We ran r²SCAN+rVV10 on wurtzite ZnO with Mg on 50% of the cation sites ((0001) film at -2% biaxial strain, one quasi-random Zn24Mg24O48 cell) (remark: not checked against measurements) and found that its kt^2 is 9.0 %.
When aqueous [Ti(HCO3)(OH)3(H2O)2] (distorted octahedral, singlet, ligand bound by 1 O, protonated at O; ligand, in any protonation state: carbonate) is calculated with ωB97M-V/SMD//B3LYP-D4 with no outer waters, the highest occupied molecular orbital (HOMO) energy is -10.742 eV, the ε_LUMO (orbital may be diffuse) is 0.504 eV, the ΔG_solv (implicit solvent) is -190.0 kJ/mol and the magnitude of the dipole moment is 17.17 D.
When NaCl-type Al0.67Sc0.33N with 8.33% Mg and 8.33% Ti substitution on the cation sublattice (zero external stress, random alloy modelled by one Al24Sc16Ti4Mg4N48 SQS) is calculated with r²SCAN+rVV10, the Bader charge of Al (average) is 2.52 e, the Bader charge of Sc (average) is 1.89 e, the Bader charge of Mg (average) is 1.71 e, the Bader charge of Ti (average) is 2.08 e and the Bader charge of N (average) is -2.20 e.
We ran a collision-limit estimate on ωB97M-V//PBE0-D3(BJ) on the gas-phase reaction BH2(NEtMe) → BH(NEtMe) + H (remark: not checked against measurements) and found that its upper-bound log10 k(p→∞) at 200 °C, with k in s⁻¹ is -32.8, its upper-bound log10 k(p→∞) at 300 °C, with k in s⁻¹ is -24.1 and its upper-bound log10 k(p→∞) at 400 °C, with k in s⁻¹ is -18.0.